Formula, System, Method, Remark, Result
BuSH adsorbed on bare W(110), "coverage 0.88 per nm², intact", r2SCAN+rVV10, "at best metastable, as a reacted form is lower in r2SCAN+rVV10", net Bader charge of the adsorbate -0.22 e; adsorbate-induced work function change -1.04 eV
Mo(CH3NCH2)/β-Mo2N(001) (mixed Mo/N termination), -, rev-vdW-DF2, -, "net Bader charge of the adsorbate -0.31 e; adsorbate-induced work function change, one adsorbate per 1.08 nm² -0.37 eV; wavenumber of the stiffest harmonic adsorbate mode 2998 cm-1"
CHCHCHCHCH(ads) on CO-precovered Rh(111) with a CO areal density of 4.0 × 10^14 cm⁻², 1.01 nm² cell, rev-vdW-DF2, -, net Bader charge of the adsorbate -0.22 e; change in work function due to adsorption -0.84 eV; wavenumber of the stiffest harmonic adsorbate mode 3066 cm-1
CHOH(ads) on CH2CHCH2-precovered Mo(110) with a CH2CHCH2 areal density of 2.7 × 10^14 cm⁻², 1.12 nm² cell, rev-vdW-DF2, an adsorbed state may be short-lived, net Bader charge of the adsorbate -0.82 e; change in work function due to adsorption -0.08 eV; wavenumber of the stiffest harmonic adsorbate mode 3547 cm-1
F2 on an amorphous SiO2 surface with an Si-CH3 density of 4.1 nm⁻², "coverage 0.69 per nm², intact", r2SCAN+rVV10, "one small patch, and a learned potential made the glass; at best metastable, as a reacted form is lower in r2SCAN+rVV10", net Bader charge of the adsorbate -0.03 e; ΔE_vac on adsorption 0.01 eV
"H2Se adsorbed on fluorinated α-Al2O3(0001), with 15.3 bridging F per nm²", "coverage 0.73 per nm², intact", r2SCAN+rVV10, -, net Bader charge of the adsorbate 0.02 e; ΔE_vac on adsorption 0.15 eV
"BMe3 adsorbed on Ru(0001), with a quarter layer of O in hcp hollows (2×2)", "coverage 0.99 per nm², intact", r2SCAN+rVV10, -, net Bader charge of the adsorbate 0.08 e; adsorbate-induced work function change 0.07 eV
Ru(CH3NC(CH3)NCH2)(Me-amd) adsorbed on Al-terminated RuAl(100), "Me-amd: N,N'-dimethylacetamidinate", rev-vdW-DF2, -, "net Bader charge of the adsorbate -2.45 e; adsorbate-induced work function change, one adsorbate per 1.61 nm² -0.54 eV; wavenumber of the stiffest harmonic adsorbate mode 3082 cm-1"
"MeOH adsorbed on Si(110), with one H on each top Si atom", "coverage 0.80 per nm², intact", r2SCAN+rVV10, -, net Bader charge of the adsorbate -0.01 e; ΔE_vac on adsorption -0.10 eV
CH2NH2(ads) on Ir(111), -, rev-vdW-DF2, -, "net Bader charge of the adsorbate 0.06 e; adsorbate-induced work function change, one adsorbate per 1.03 nm² -1.03 eV; wavenumber of the stiffest harmonic adsorbate mode 3415 cm-1"
ZrCp(NMe2)3 adsorbed on bare anatase TiO2(101), "coverage 0.52 per nm², intact", r2SCAN+rVV10, -, net Bader charge of the adsorbate 0.47 e; ΔE_vac on adsorption -0.63 eV
Ta(HN(CH3)2)(N(CH3)2)2N adsorbed on N-terminated ε-TaN(10-11), -, rev-vdW-DF2, -, "net Bader charge of the adsorbate -0.21 e; adsorbate-induced work function change, one adsorbate per 1.96 nm² -1.00 eV; wavenumber of the stiffest harmonic adsorbate mode 3043 cm-1"
Ti(N(CH3)2)2(HCl)(NH) adsorbed on N/Ti-terminated TiN(100), -, rev-vdW-DF2, -, "net Bader charge of the adsorbate -0.39 e; adsorbate-induced work function change, one adsorbate per 1.07 nm² -0.52 eV; wavenumber of the stiffest harmonic adsorbate mode 3404 cm-1"
SiH4 adsorption complex on an isolated two-dimensional MoSe2 single layer, "coverage 0.66 per nm², intact", r2SCAN+rVV10, -, net Bader charge of the adsorbate -0.01 e; ΔE_vac on adsorption 0.00 eV
CNH* on tetragonal MoSi2(110) (Mo/Si termination), -, rev-vdW-DF2, -, "net Bader charge of the adsorbate -1.71 e; adsorbate-induced work function change, one adsorbate per 1.25 nm² 0.09 eV; wavenumber of the stiffest harmonic adsorbate mode 3300 cm-1"
"Ta(NMe2)5 adsorbed on bare CoSi2(111), ending in a Si-Co-Si trilayer", "coverage 0.91 per nm², intact", r2SCAN+rVV10, "at best metastable, as a reacted form is lower in r2SCAN+rVV10", net Bader charge of the adsorbate -0.11 e; adsorbate-induced work function change -2.12 eV
CF3COOH adsorbed on amorphous Si3N4 with 4.3 NH2 and 4.3 NH per nm², "coverage 0.86 per nm², intact", r2SCAN+rVV10, "one small patch, and a learned potential made the glass; the surface is metastable, as it has a lower form; at best metastable, as a reacted form is lower in r2SCAN+rVV10", net Bader charge of the adsorbate -0.13 e; ΔE_vac on adsorption 0.77 eV
"Ti(CH3)2(ads) on Si-terminated TiSi2(111), C54 phase", -, rev-vdW-DF2, -, "net Bader charge of the adsorbate 0.24 e; adsorbate-induced work function change, one adsorbate per 1.36 nm² -0.18 eV; wavenumber of the stiffest harmonic adsorbate mode 3021 cm-1"
PO(ads) on Co(0001), -, rev-vdW-DF2, -, "net Bader charge of the adsorbate -0.22 e; adsorbate-induced work function change, one adsorbate per 0.85 nm² 0.80 eV; wavenumber of the stiffest harmonic adsorbate mode 1193 cm-1"
Ni(CH3NC(CH3)NCH2) adspecies on the (111) surface of Ni/Si-terminated NiSi, -, rev-vdW-DF2, -, "net Bader charge of the adsorbate -1.50 e; adsorbate-induced work function change, one adsorbate per 1.16 nm² -1.14 eV; wavenumber of the stiffest harmonic adsorbate mode 3067 cm-1"
EtI adsorbed on bare Cu(111), "coverage 1.14 per nm², intact", r2SCAN+rVV10, -, net Bader charge of the adsorbate 0.09 e; adsorbate-induced work function change -1.19 eV
"atomic O adsorbed on hydroxylated bixbyite In2O3(111), with 3.4 bridging OH per nm²", coverage 0.56 per nm², r2SCAN+rVV10, a bond of the surface opens, net Bader charge of the adsorbate -0.72 e; ΔE_vac on adsorption 0.22 eV; magnitude of the net Hirshfeld spin moment on the adsorbate 0.00 Bohr magnetons
HfCp(NMe2)3 adsorbed on bare monoclinic ZrO2(-111), "coverage 0.75 per nm², intact", r2SCAN+rVV10, -, net Bader charge of the adsorbate 0.09 e; ΔE_vac on adsorption -0.58 eV
CHCHC on Hf/N-terminated HfN(100), -, rev-vdW-DF2, the program warned about an electronic state, "net Bader charge of the adsorbate -1.12 e; adsorbate-induced work function change, one adsorbate per 1.03 nm² 0.39 eV; wavenumber of the stiffest harmonic adsorbate mode 2990 cm-1"
ZnCl2 adsorbed on the amorphous InGaZnO4 surface carrying 6.9 OH per square nanometre, "coverage 0.86 per nm², intact", r2SCAN+rVV10, "one small patch, and a learned potential made the glass; the surface is metastable, as it has a lower form; a bond of the surface opens", net Bader charge of the adsorbate -0.07 e; ΔE_vac on adsorption 0.28 eV